DFT results

As2Se3 (arsenic triselenide), neutral As monovacancy (V_As) in a sheet, 30-atom supercell by HSEsol → calculated HOMO-LUMO gap 1.140 eV, net magnetic moment of the simulation cell (spin only) 1 Bohr magnetons, largest on-site spin moment 0.366 Bohr magnetons